tetragonal MnCoAl₂ (P4/mmm) by r2SCAN => magnetization 0.47 T, degree of spin polarisation at the Fermi energy -48 %
LaFe9Al2 (P4/mbm) by r2SCAN => N(EF) 0.79 per eV per atom
orthorhombic Mo₁₂PtGe₃ (Pmmm) by r2SCAN => absorptive part of the interband relative permittivity at 3 eV 24, absorptive part of the interband relative permittivity at 5 eV 12
tetragonal Mn₂RhSi (I4̄m2) by r2SCAN => Re(ε) at 633 nm 8.4, imaginary part of the relative permittivity at 633 nm 26
monoclinic Ag₂Sn₃Te₄ (C2/m) by r²SCAN+rVV10 => G-modulus 21.2 GPa, tensile modulus 53.4 GPa, Poisson's ratio 0.26, theoretical density 6.91 g/cc, bulk modulus B 35.5 GPa, A^U 2.6
tetragonal LiTa₃Ir₄Sb₄ (I4̄2m) by r2SCAN => NN Ta–Ir separation 2.61 Å, NN Ir–Sb separation 2.62 Å, NN Li–Ir separation 2.85 Å
monoclinic Tb₂DyYN₄ (P2/m) by r2SCAN => mh* along b 0.48 m_e, effective mass of holes in the plane normal to that direction 0.50 m_e
orthorhombic Ti₂PS₁₀ (P2₁2₁2) by r²SCAN+rVV10 => NN P–S separation 2.00 Å, dNN(S–S) 2.04 Å, NN Ti–S separation 2.44 Å